DFT results

| compound | symmetry | theory | remark | energy relative to the composition-weighted average of Ir2PtPdSi4 and Ir2PtNiSi4 in their Pm forms [meV per atom] |
|---|---|---|---|---|
| monoclinic Ir4Pt2NiPdSi8 | Cm | GGA-PBE | doubtful: it includes the strain energy of another functional's geometry | 0.996 |